At the r2SCAN level, Ba2SbAsO7 (Imma) shows a mass per unit volume of 6.346 g/cm³, an average nearest-neighbor distance of 2.020 angstrom, a lattice constant a of 7.546 angstrom, a b-axis lattice constant of 10.37 angstrom, a cell parameter along the c axis of 7.803 angstrom and an average distance between Sb and its 6 nearest neighbours of 2.026 angstrom.

At the PBEsol level, MgAgInSn (Cm) shows a mass per unit volume of 6.441 g/cm³, an average nearest-neighbor distance of 2.781 angstrom, a lattice constant a of 7.692 angstrom, a b-axis lattice constant of 5.101 angstrom, a cell parameter along the c axis of 5.369 angstrom and an angle between the a and c axes of the conventional cell of 116.5 deg.

At the r2SCAN level, FeIrP2Sr (I-4m2) shows a mass per unit volume of 7.467 g/cm³, an average nearest-neighbor distance of 2.471 angstrom, a lattice constant a of 3.876 angstrom, a cell parameter along the c axis of 11.77 angstrom and a mean distance between the iridium site and the 4 closest atoms of 2.276 angstrom.

According to HSE06, Mg2Pb3Se3Te3Zn (P31m) has a mass per unit volume of 6.032 g/cm³, an average nearest-neighbor distance of 2.735 angstrom, a lattice constant a of 7.446 angstrom, a cell parameter along the c axis of 7.770 angstrom and a mean distance between the lead site and the 4 closest atoms of 3.133 angstrom.

At the r2SCAN level, CsRbPtH2 (R3m) shows a mass per unit volume of 4.544 g/cm³, an average nearest-neighbor distance of 2.175 angstrom, a lattice constant a of 5.394 angstrom, a cell parameter along the c axis of 18.08 angstrom and a mean distance between the cesium site and the 7 closest atoms of 3.229 angstrom.

According to r2SCAN, BaO2PdSeSr (I4/mmm) has a mass per unit volume of 6.079 g/cm³, an average nearest-neighbor distance of 2.485 angstrom, a lattice constant a of 5.776 angstrom, a cell parameter along the c axis of 14.49 angstrom and an average distance between Pd and its 4 nearest neighbours of 2.042 angstrom.

According to r2SCAN, Al2GaSb3 (C222) has a mass per unit volume of 4.611 g/cm³, an average nearest-neighbor distance of 2.668 angstrom, a lattice constant a of 6.169 angstrom, a b-axis lattice constant of 18.51 angstrom, a cell parameter along the c axis of 6.170 angstrom and a mean distance between the antimony site and the 4 closest atoms of 2.671 angstrom.

According to r2SCAN, BiTaS4 (I41/a) has a mass per unit volume of 5.976 g/cm³, an average nearest-neighbor distance of 2.387 angstrom, a lattice constant a of 6.313 angstrom, a cell parameter along the c axis of 14.45 angstrom and an average first-shell bond length around the S site of 2.288 angstrom.

According to r2SCAN, AgCl6CsFrTl (F-43m) has a mass per unit volume of 4.868 g/cm³, an average nearest-neighbor distance of 2.861 angstrom, a lattice constant a of 10.63 angstrom and a mean distance between the thallium site and the 6 closest atoms of 2.629 angstrom.

At the r2SCAN level, C3HfTiW (Imm2) shows a mass per unit volume of 11.35 g/cm³, an average nearest-neighbor distance of 2.190 angstrom, a lattice constant a of 3.132 angstrom, a b-axis lattice constant of 4.430 angstrom, a cell parameter along the c axis of 9.414 angstrom and a mean distance between the tungsten site and the 6 closest atoms of 2.204 angstrom.

At the r2SCAN level, AuCuF6 (R-3) shows a mass per unit volume of 5.541 g/cm³, a lattice constant a of 5.328 angstrom, a cell parameter along the c axis of 13.70 angstrom and a mean distance between the copper site and the 6 closest atoms of 1.943 angstrom.

According to r2SCAN, Al3As4Ga (P-4m2) has a mass per unit volume of 4.090 g/cm³, an average nearest-neighbor distance of 2.457 angstrom, a lattice constant a of 4.016 angstrom, a cell parameter along the c axis of 11.33 angstrom and a mean distance between the arsenic site and the 4 closest atoms of 2.458 angstrom.

According to r2SCAN, half-Heusler IrSbTi (uniaxial strain ∥ [110]: -1.2%) has a mass per unit volume of 10.43 g/cm³, an average nearest-neighbor distance of 2.645 angstrom, a minimum distance from Ti to its nearest neighbors of 2.642 angstrom, a distance from Ti to its farthest first-shell neighbor of 2.668 angstrom and a strain averaged over the two transverse directions of 0.387 %.

According to r2SCAN, In2MgSe4 (P-42m) has a mass per unit volume of 4.714 g/cm³, an average nearest-neighbor distance of 2.589 angstrom, a lattice constant a of 5.817 angstrom, a cell parameter along the c axis of 5.932 angstrom and a mean distance between the indium site and the 4 closest atoms of 2.608 angstrom.

According to rVV10, PbSeSnTe (Pmc21) has a mass per unit volume of 6.842 g/cm³, an average nearest-neighbor distance of 2.902 angstrom, a lattice constant a of 4.522 angstrom, a b-axis lattice constant of 4.568 angstrom, a cell parameter along the c axis of 12.51 angstrom and a mean distance between the lead site and the 3 closest atoms of 3.065 angstrom.

At the PBEsol level, Be2Cd2HgSe5 (R3m) shows a mass per unit volume of 5.917 g/cm³, an average nearest-neighbor distance of 2.407 angstrom, a lattice constant a of 4.006 angstrom, a cell parameter along the c axis of 50.78 angstrom and an average first-shell bond length around the Se site of 2.478 angstrom.

At the r2SCAN level, Ag2ZnTiS2Te2 (Fmm2) shows a mass per unit volume of 5.201 g/cm³, an average nearest-neighbor distance of 2.446 angstrom, a lattice constant a of 8.061 angstrom, a b-axis lattice constant of 8.508 angstrom, a cell parameter along the c axis of 12.07 angstrom and a mean distance between the titanium site and the 4 closest atoms of 2.460 angstrom.

According to HSE06, CdCl2H2O2Sr (P3m1) has a mass per unit volume of 3.742 g/cm³, an average nearest-neighbor distance of 1.771 angstrom, a lattice constant a of 3.921 angstrom, a cell parameter along the c axis of 10.16 angstrom and a mean distance between the strontium site and the 3 closest atoms of 2.413 angstrom.

According to r2SCAN, Cl6CsGeSb (P312) has a mass per unit volume of 2.763 g/cm³, an average nearest-neighbor distance of 2.765 angstrom, a lattice constant a of 6.919 angstrom, a cell parameter along the c axis of 7.828 angstrom and a mean distance between the chlorine site and the 2 closest atoms of 2.677 angstrom.

According to HSE06, cubic BH4Rb (F-43m) has a mass per unit volume of 1.965 g/cm³, an average nearest-neighbor distance of 1.514 angstrom, a lattice constant a of 6.974 angstrom and a mean distance between the rubidium site and the 12 closest atoms of 2.954 angstrom. In the lab, BH4Rb (cubic, Fm-3m) shows a density of 1.92 g/cm³.

At the r2SCAN level, CGeSn (F222) shows a mass per unit volume of 5.972 g/cm³, an average nearest-neighbor distance of 2.214 angstrom, an average distance between Ge and its 2 nearest neighbours of 2.006 angstrom and an average distance between Sn and its 2 nearest neighbours of 2.631 angstrom.

At the PBEsol level, As3Cd4Cu4P (I4mm) shows a mass per unit volume of 7.774 g/cm³, an average nearest-neighbor distance of 2.529 angstrom, a lattice constant a of 5.803 angstrom, a cell parameter along the c axis of 12.17 angstrom and a mean distance between the cadmium site and the 9 closest atoms of 2.865 angstrom.

According to r2SCAN, MgTlInCl4 (Cm) has a mass per unit volume of 4.260 g/cm³, an average nearest-neighbor distance of 2.647 angstrom, a lattice constant a of 12.74 angstrom, a b-axis lattice constant of 3.791 angstrom, a cell parameter along the c axis of 8.326 angstrom and an angle between the a and c axes of the conventional cell of 109.8 deg.

According to r2SCAN, AlAs6In5 (P3m1) has a mass per unit volume of 5.285 g/cm³, an average nearest-neighbor distance of 2.593 angstrom, a lattice constant a of 4.257 angstrom, a cell parameter along the c axis of 21.03 angstrom and an average first-shell bond length around the As site of 2.613 angstrom.

According to r2SCAN, Nb3Ru (Fm-3m) has a mass per unit volume of 9.479 g/cm³, an average nearest-neighbor distance of 2.785 angstrom, a lattice constant a of 6.432 angstrom and a mean distance between the ruthenium site and the 8 closest atoms of 2.785 angstrom.

At the r2SCAN level, As2Sn2Te5 (Cm) shows a mass per unit volume of 5.962 g/cm³, an average nearest-neighbor distance of 2.783 angstrom, a lattice constant a of 13.62 angstrom, a b-axis lattice constant of 6.037 angstrom, a cell parameter along the c axis of 9.713 angstrom and an angle between the a and c axes of the conventional cell of 134.4 deg.

According to PBEsol, Co5W (P-62m) has a mass per unit volume of 12.14 g/cm³, an average nearest-neighbor distance of 2.456 angstrom, a lattice constant a of 4.354 angstrom, a cell parameter along the c axis of 3.987 angstrom and a mean distance between the cobalt site and the 12 closest atoms of 2.486 angstrom.

According to r2SCAN, Br2Cl3Cs2ITh (Fmm2) has a mass per unit volume of 4.086 g/cm³, an average nearest-neighbor distance of 3.036 angstrom, a lattice constant a of 11.09 angstrom, a b-axis lattice constant of 11.46 angstrom, a cell parameter along the c axis of 11.40 angstrom and an average distance from Br to the nearest atom of 2.851 angstrom.

At the r2SCAN level, Al3La2Zn (R-3m) shows a mass per unit volume of 5.351 g/cm³, an average nearest-neighbor distance of 3.008 angstrom, a lattice constant a of 5.731 angstrom, a cell parameter along the c axis of 13.88 angstrom and a mean distance between the lanthanum site and the 16 closest atoms of 3.385 angstrom.

According to r2SCAN, Ag9Pt (P4/mmm) has a mass per unit volume of 11.38 g/cm³, an average nearest-neighbor distance of 2.861 angstrom, a lattice constant a of 2.872 angstrom, a cell parameter along the c axis of 20.62 angstrom and a mean distance between the platinum site and the 12 closest atoms of 2.848 angstrom.

According to HSE06, CaCd2MgO4 (Cmmm) has a mass per unit volume of 5.954 g/cm³, an average nearest-neighbor distance of 2.253 angstrom, a lattice constant a of 6.545 angstrom, a b-axis lattice constant of 9.194 angstrom, a cell parameter along the c axis of 3.274 angstrom and an average distance between Mg and its 6 nearest neighbours of 2.224 angstrom.

According to r2SCAN, CaLaPd (Cmcm) has a mass per unit volume of 4.976 g/cm³, an average nearest-neighbor distance of 3.046 angstrom, a lattice constant a of 4.046 angstrom, a cell parameter along the c axis of 4.332 angstrom and a mean distance between the palladium site and the 9 closest atoms of 3.080 angstrom.